Calculated properties

Within r²SCAN shifted to the HSE06 gap, OsMg$_{2}$Li$_{3}$O$_{6}$ (#12) is found to have an optical absorption edge at 1 μm⁻¹ (direct transitions only) of 2.93 eV, a calculated E$_{onset}$ − E$_{g}$ of 0.17 eV, an optical absorption edge at 10 μm⁻¹ (direct transitions only) of 3.14 eV, a linear absorption coefficient (direct transitions, 589 nm) of 0.00 per μm and a limiting efficiency of a 0.5-micrometre-thick solar cell based on the direct absorption spectrum of 4.3 %.
C26H26Br2O2P2 (P-1) was studied in HSE06, where its calculated E$_{g}$ (direct) equals 4.29 eV and its calculated SOC-corrected band gap equals 4.22 eV.
Within r²SCAN+rVV10 shifted to the HSE06 gap, Na$_{2}$PSe$_{2}$S (#12) is found to have a long-wavelength refractive index of 2.16, an ε$_{∞}$ of 4.65, an index of refraction at 589 nm of 2.26, a Δn (long-wavelength limit) of 0.220, an optical anisotropy Δn (589 nm) of 0.253 and an Abbe value of 15.
In$_{3}$AgHf$_{2}$ (#123) was studied in r2SCAN, where its mean Bader effective charge Q$_{B}$ of Hf equals 0.79 e, its mean Bader effective charge Q$_{B}$ of Ag equals -0.28 e and its mean Bader effective charge Q$_{B}$ of In equals -0.43 e.
Within r2SCAN, CuZn$_{3}$O$_{9}$P$_{2}$ (#12) is found to have a mean atomic volume of 11.1 Å^3/atom.
NiCoLa$_{2}$ (#38) was studied in r2SCAN, where its net spin moment equals 0.00 μ_B/atom.
IrGaS (#31) was studied in r2SCAN, where its m$_{e}$* (DOS) equals 1.8 m_e, its effective density of states in the conduction band at room temperature equals 5.8e+19 cm⁻³, its CB1–CB2 separation equals 0.21 eV, its m$_{h}$ equals 0.46 m_e, its hole DOS effective mass equals 0.91 m_e and its valence-band effective DOS at room temperature equals 2.2e+19 cm⁻³.
Ir$_{8}$W (#139) was studied in r2SCAN, where its shortest Ir–Ir distance equals 2.66 Å and its first-neighbor distance r(W–Ir) equals 2.69 Å.
Zn$_{2}$Pd$_{2}$La$_{3}$Ge$_{4}$ (#71) was studied in r2SCAN, where its imaginary part of the dielectric constant due to interband transitions at 3 eV equals 14 and its imaginary part of the dielectric constant due to interband transitions at 5 eV equals 8.7.
Within r2SCAN, AgMg$_{2}$Ac (#63) is found to have a resistivity × MFP, worst axis of 24.8 ×10⁻¹⁶ Ω m².
Ta2MoB2 (P4/mbm) was studied in r2SCAN, where its ħω_p equals 3.24 eV, its RMS Fermi velocity equals 4.81 ×10⁵ m/s, its product of electrical resistivity ρ and carrier mean free path λ equals 24.3 ×10⁻¹⁶ Ω m², its minimum plasma frequency equals 2.99 eV, its ω$_{p}$,max equals 3.68 eV and its resistivity–mean free path product along the best axis equals 18.2 ×10⁻¹⁶ Ω m².
Within r2SCAN, Pd5GeAs (P4/mmm) is found to have a Pd 4d electron count per atom (filled states) of 9.3, an occupied Pd 4d band centre relative to E$_{F}$ of -3.45 eV, a Ge 4s electron count per atom (filled states) of 1.5, an occupied Ge 4s band centre relative to E$_{F}$ of -9.10 eV, a Ge 4p electron count per atom (filled states) of 2.6 and an occupied Ge 4p band centre relative to E$_{F}$ of -4.47 eV.
Within r2SCAN, tristrontium aluminate (#139) is found to have a mean Bader effective charge Q$_{B}$ of Sr of 1.58 e, a mean Bader effective charge Q$_{B}$ of Al of 2.55 e and a mean Bader effective charge Q$_{B}$ of O of -1.64 e.
ZrHf$_{2}$O (#52) was studied in r2SCAN, where its average interband ε₂ between 800 and 2500 nm equals 24.
When Mn3O4 (I41/amd) is measured, the bulk modulus is 137.4 GPa. When Mn3O4 (tetragonal, I41/amd) is measured, the density is 4.84 g/cm³ (298 K). manganese(II,III) oxide (#88) was studied in r²SCAN+U, where its shear modulus equals 52.4 GPa, its Young's modulus of elasticity equals 142 GPa, its Poisson coefficient equals 0.35, its ρ$_{calc}$ equals 4.85 g/cm^3, its bulk modulus (K) equals 159 GPa and its Ranganathan–Ostoja-Starzewski anisotropy index equals 0.62.
In$_{3}$MgTl$_{3}$Br$_{8}$ (#166) was studied in HSE06, where its calculated bandgap energy equals 2.41 eV.